PdNi2Ge2 (Pm) / PET-OMat-S (machine-learned potential) / wavenumber of the lowest-lying optical phonon at the Brillouin zone centre (negative if imaginary) 75.44 cm⁻¹
Ge4Ir2Pt (C2/m, no. 12) / PET-OMat-S (machine-learned potential) / wavenumber of the lowest-lying optical phonon at the Brillouin zone centre (negative if imaginary) 80.82 cm⁻¹
KNa2Se4V (I-42m, no. 121) / PBEsol / wavenumber of the lowest-lying optical phonon at the Brillouin zone centre (negative if imaginary) 40.94 cm⁻¹
RuSc4Zn (P4/mmm, no. 123) / SevenNet-0 (machine-learned potential) (remark: doubtful: it relaxed to a cell whose proportions differ from the given one's by over 8%) / wavenumber of the lowest-lying optical phonon at the Brillouin zone centre (negative if imaginary) 38.26 cm⁻¹
C4HfZr4 (I4/m, no. 87) / PET-MAD-S 1.6 (machine-learned potential) / wavenumber of the lowest-lying optical phonon at the Brillouin zone centre (negative if imaginary) 122.2 cm⁻¹
InMnF3 (Ama2) / PBEsol (remark: not the ground state; doubtful: it relaxed to a cell whose proportions differ from the given one's by over 8%) / wavenumber of the lowest-lying optical phonon at the Brillouin zone centre (negative if imaginary) 18.08 cm⁻¹
As6LaY5 (C2/m, no. 12) / PBEsol / wavenumber of the lowest-lying optical phonon at the Brillouin zone centre (negative if imaginary) 102.2 cm⁻¹
AuBaGa (P213, no. 198) / PBEsol / wavenumber of the lowest-lying optical phonon at the Brillouin zone centre (negative if imaginary) 34.03 cm⁻¹
Nb4Ta3 (I4/mmm, no. 139) / SevenNet-l3i5 (machine-learned potential) / wavenumber of the lowest-lying optical phonon at the Brillouin zone centre (negative if imaginary) 39.66 cm⁻¹
Co2NiPd2 (R3m, no. 160) / PET-OMat-S (machine-learned potential) / wavenumber of the lowest-lying optical phonon at the Brillouin zone centre (negative if imaginary) 66.41 cm⁻¹
FePt5 (P-62m, no. 189) / MEAM (force field) / wavenumber of the lowest-lying optical phonon at the Brillouin zone centre (negative if imaginary) 86.39 cm⁻¹
Ga8MgNi6 (R-3, no. 148) / SevenNet-l3i5 (machine-learned potential) / wavenumber of the lowest-lying optical phonon at the Brillouin zone centre (negative if imaginary) 58.18 cm⁻¹
HfMo8Nb2 (C2/m, no. 12) / PBEsol / wavenumber of the lowest-lying optical phonon at the Brillouin zone centre (negative if imaginary) 103.3 cm⁻¹
NbNiSn (F-43m, no. 216) / MACE-MPA-0 (machine-learned potential) / wavenumber of the lowest-lying optical phonon at the Brillouin zone centre (negative if imaginary) 194.9 cm⁻¹
CrMnAl (I4mm) / MACE-MPA-0 (machine-learned potential) / wavenumber of the lowest-lying optical phonon at the Brillouin zone centre (negative if imaginary) 193.6 cm⁻¹
Ag6Cu (R-3) / EAM (force field) / wavenumber of the lowest-lying optical phonon at the Brillouin zone centre (negative if imaginary) 91.63 cm⁻¹